* Ba3HfTi2O9 (Pmm2), +0.8% uniaxial strain along [010]: r2SCAN lattice constant a 4.053 Å, b lattice parameter 12.17 Å, c 4.120 Å, mass per unit volume 6.783 g/cm³, mean NN distance 2.127 Å, minimum first-shell coordination distance d_min of O 1.836 Å